compound; case; functional; remark; result
H interstitial near SiO2 on both polar faces of GaN; inside the a-SiO2 film, 0.1 Å from its boundary with nitrogen-face GaN(000-1) (interface no. 2), bonding partners 1 N at net charge +1, 1 Si at net charge -1; DFT-HSE06; "one site in one model; the H stays a proton, with its electrons on the stack's own atoms"; "net spin moment (charge state 0) 1 μB; length of the H atom's shortest bond, to N (charge state 0) 1.065 Å; intrinsic atomic orbital (IAO) charge of the H atom (charge state 0) 0.21 e; largest Hirshfeld spin of one atom, on Si (charge state 0) 0.43 μB"
near-interface oxygen vacancy with H and F added to it in the a-SiO2/a-InGaZnO4 stack (model 2); in the amorphous InGaZnO4, 1.2 Å away from interface 1; DFT-HSE06; one site in one model; net spin moment (charge state +2) 0.00 μB
V_O with 2 added F near the a-Al2O3/a-InGaZnO4 interface; in the amorphous InGaZnO4, 2.5 Å away from interface 2; DFT-HSE06; one site in one model; net spin moment (charge state 0) 0.00 μB
near-interfacial C atom occupying one Si site in a stack of SiO2 on the polar planes of 4H-SiC; SiO2 on Si-face 4H-SiC(0001), interface 1, 3.2 Å deep in the 4H-SiC, site with 4 C neighbours; DFT-HSE06; one site in one model; "net spin moment (charge state +1) 1 μB; length of the C atom's shortest bond, to C (charge state +1) 1.522 Å; intrinsic atomic orbital (IAO) charge of the C atom (charge state +1) 0.21 e; largest Hirshfeld spin of one atom, on C (charge state +1) 0.59 μB"
Cl replacing one S atom in isolated 1L pentagonal PdS2; -; DFT-HSE06; such sites, shapes and spins missed their lab check; "net spin moment (charge +1) 0.0 μB; distance from the Cl atom to its nearest neighbour, S (charge +1) 2.12 Å; Bader charge of the Cl atom (charge +1) -0.24 e; net spin moment (charge 0) 1 μB; distance from the Cl atom to its nearest neighbour, Pd (charge 0) 2.37 Å; Bader charge of the Cl atom (charge 0) -0.43 e"
O vacancy near the interface of orthorhombic Hf0.5Zr0.5O2(100) on amorphous Al2O3; 0.0 Å from interface 1 in a-Al2O3, coordinated by 2 Al, 1 Hf and 1 Zr; DFT-HSE06; one site in one model; "net spin moment (charge state +1) 1 μB; shortest distance across the vacancy, Al-Al (charge state +1) 3.03 Å; largest Hirshfeld spin of one atom, on Hf (charge state +1) 0.36 μB"
SiO2 on a Si(001) substrate (model #2); Si dangling bond (backed by three Si, a centre of the Pb family) near the interface, 1.3 Å from interface 2 on the Si side; DFT-HSE06; one site in one model; "net spin moment (charge state -1) 0.00 μB; length of the Si atom's shortest bond, to Si (charge state -1) 2.279 Å; intrinsic atomic orbital (IAO) charge of the Si atom (charge state -1) -0.39 e"
O on Se's site in free-standing monolayer GaSe; -; DFT-HSE06; such sites, shapes and spins missed their lab check; "net spin moment (charge -2) 0.0 μB; distance from the O atom to its nearest neighbour, Ga (charge -2) 1.79 Å; Bader charge of the O atom (charge -2) -1.28 e"
substitutional point defect Pb_B in an unsupported h-BN monolayer; -; DFT-HSE06; such sites, shapes and spins missed their lab check; "net spin moment (charge -1) 0.0 μB; distance from the Pb atom to its nearest neighbour, N (charge -1) 2.19 Å; Bader charge of the Pb atom (charge -1) 1.08 e"
Ti on Se's site in free-standing monolayer 2H-WSe2; -; DFT-HSE06; such sites, shapes and spins missed their lab check; "net spin moment (charge -1) 1 μB; distance from the Ti atom to its nearest neighbour, W (charge -1) 2.68 Å; Bader charge of the Ti atom (charge -1) 1.08 e"
N vacancy near the interface of Si3N4 on polar Al0.25Ga0.75N surfaces; Si3N4/Al0.25Ga0.75N interface #2 (N-polar, (000-1)), 5.3 Å on the amorphous Si3N4 side, bonded to 3 Si; DFT-HSE06; one site in one model; "net spin moment (charge state -1) 0.00 μB; shortest distance across the vacancy, Si-Si (charge state -1) 2.28 Å"
free-standing 1T-PtSe2 monolayer with Nb at the Pt site; -; DFT-HSE06; such sites, shapes and spins missed their lab check; "net spin moment (charge +1) 0.0 μB; distance from the Nb atom to its nearest neighbour, Se (charge +1) 2.48 Å; Bader charge of the Nb atom (charge +1) 1.79 e; net spin moment (charge 0) 1 μB; distance from the Nb atom to its nearest neighbour, Se (charge 0) 2.49 Å; Bader charge of the Nb atom (charge 0) 1.67 e"
oxygen vacancy near the HfO2/Si(001) interface; 2.6 Å inside the a-HfO2 layer, measured from interface 2 at the lower Si (001) face, site with 3 Hf neighbours; DFT-HSE06; one site in one model; "net spin moment (charge state 0) 0.00 μB; shortest distance across the vacancy, Hf-Hf (charge state 0) 3.16 Å"
nitrogen vacancy near the Si3N4/Si(001) interface; 0.2 Å from interface 2 in a-Si3N4, coordinated by 3 Si; DFT-HSE06; one site in one model; "net spin moment (charge state +3) 0.00 μB; shortest distance across the vacancy, Si-Si (charge state +3) 3.88 Å"
an O vacancy with added N near the interface of amorphous Al2O3 on amorphous InGa3Zn2O8; 1.2 Å into the amorphous Al2O3 from interface 1; DFT-HSE06; one site in one model; "net spin moment (charge state -1) 0.00 μB; length of the N atom's shortest bond, to Al (charge state -1) 1.819 Å; intrinsic atomic orbital (IAO) charge of the N atom (charge state -1) -1.11 e"
regular Si-Si bond with added F near the interface of Si4O5N2 on Si(001); 1.0 Å from interface 1 on the Si side; DFT-HSE06; one site in one model; "net spin moment (charge state +1) 0.00 μB; length of the F atom's shortest bond, to Si (charge state +1) 1.655 Å; intrinsic atomic orbital (IAO) charge of the F atom (charge state +1) -0.51 e"
vacant O site near the boundary between non-crystalline Al2O3 and non-crystalline InGaZn4O7; 3.9 Å from interface 2 in a-Al2O3, coordinated by 4 Al; DFT-HSE06; one site in one model; "net spin moment (charge state 0) 0.00 μB; shortest distance across the vacancy, Al-Al (charge state 0) 2.64 Å"
Al_W point defect in suspended monolayer 2H-WS2; -; DFT-HSE06; "the spin is unsure; such sites, shapes and spins missed their lab check"; "net spin moment (charge +1) 2 μB; net spin moment (charge 0) 3 μB; net spin moment (charge -1) 2 μB"
V_O with 2 added H near the a-Al2O3/a-In3GaZn2O8 interface; in the amorphous Al2O3, 0.4 Å away from interface 1; DFT-HSE06; "one site in one model; the passivant doesn't stay bonded at the defect"; net spin moment (charge state +4) 0.00 μB
rhenium substituting for molybdenum in a free-standing 2H Janus MoSSe single layer; -; DFT-HSE06; such sites, shapes and spins missed their lab check; "net spin moment (charge -1) 0.0 μB; distance from the Re atom to its nearest neighbour, S (charge -1) 2.32 Å; Bader charge of the Re atom (charge -1) 0.83 e"
Mn_Mo–V_Te complex in free-standing monolayer 2H-MoTe2; -; DFT-HSE06; "may be a broken-symmetry spin state; such sites, shapes and spins missed their lab check"; net spin moment (charge -1) 4 μB
a vacancy of N in free-standing monolayer ZrNCl (β); -; DFT-HSE06; "a carrier spreads over the cell; such sites, shapes and spins missed their lab check"; net spin moment (charge 0) 1 μB
oxygen adatom on free-standing single-layer 1T-ZrSe2; -; DFT-HSE06; "the same atoms are lower as another defect; such sites, shapes and spins missed their lab check"; "net spin moment (charge -2) 0.0 μB; distance from the O atom to its nearest neighbour, Zr (charge -2) 1.75 Å; height of the O atom above the sheet's outer atomic plane (charge -2) 1.22 Å; Bader charge of the O atom (charge -2) -1.02 e"
H adatom defect in free-standing monolayer MoSi2N4; -; DFT-HSE06; "a carrier spreads over the cell; such sites, shapes and spins missed their lab check"; "net spin moment (charge 0) 1 μB; distance from the H atom to its nearest neighbour, N (charge 0) 1.02 Å; height of the H atom above the sheet's outer atomic plane (charge 0) 1.08 Å; Bader charge of the H atom (charge 0) 0.44 e"